* amorphous Si62C38 at 2.280 g/cm³: r2SCAN+rVV10 (remark: a learned potential made the glass) isochoric specific heat capacity from harmonic phonons at 100 K 0.214 J/(g K), isochoric specific heat capacity from harmonic phonons at 150 K 0.390 J/(g K), isochoric specific heat capacity from harmonic phonons at 200 K 0.541 J/(g K), isochoric specific heat capacity from harmonic phonons at 250 K 0.661 J/(g K), isochoric specific heat capacity from harmonic phonons at 300 K 0.755 J/(g K), isochoric specific heat capacity from harmonic phonons at 400 K 0.882 J/(g K)
* amorphous Ge29Si24Sb16Te31: r2SCAN+rVV10 (remark: a learned potential made the glass) isochoric specific heat capacity from harmonic phonons at 500 K 0.279 J/(g K), isochoric specific heat capacity from harmonic phonons at 600 K 0.282 J/(g K)